Benchmark for NpF4 (C2/c)

### Density
| source | value | notes |
|---|---|---|
| r2SCAN+U | 6.79 g/cm³ | calculated |
| r²SCAN | 6.81 g/cm³ | calculated |
| lab | 6.8 g/cm³ | monoclinic, ZrF4 type |
| lab | 6.86 g/cm³ | 298 K |